When a C dangling bond (backed by three Si) near the interface of nitrided SiO2 on 4H-SiC(11-20) (0.8 Å into the 4H-SiC from interface 1) is calculated with HSE (remark: one site in one model), the net spin moment (charge state 0) is 1 μB, the length of the C atom's shortest bond, to Si (charge state 0) is 1.838 Å, the intrinsic atomic orbital (IAO) charge of the C atom (charge state 0) is -0.87 e and the largest Hirshfeld spin of one atom, on C (charge state 0) is 0.61 μB.
We ran HSE on an O vacancy with added H near the interface of amorphous SiO2 on amorphous InGaZnO4 (3.3 Å into the amorphous InGaZnO4 from interface 1) (remark: one site in one model) and found that its net spin moment (charge state +1) is 0.00 μB, its length of the H atom's shortest bond, to In (charge state +1) is 1.765 Å and its intrinsic atomic orbital (IAO) charge of the H atom (charge state +1) is -0.23 e.
When a regular Si-Si bond with added H near the interface of nitrided SiO2 on Si(001) (1.2 Å into the Si from interface 1) is calculated with HSE (remark: one site in one model), the net spin moment (charge state -1) is 0.00 μB, the length of the H atom's shortest bond, to Si (charge state -1) is 1.495 Å and the intrinsic atomic orbital (IAO) charge of the H atom (charge state -1) is -0.12 e.